DFT results

SevenNet-0 (machine-learned potential) predicts that the rhodium nickel phosphide RhNiP (P-62m) has an average volume per atom of 12.2 Å^3/atom.
EAM (force field) gives Mg2PdAu8 (C2/m) an average volume per atom of 17.3 Å^3/atom.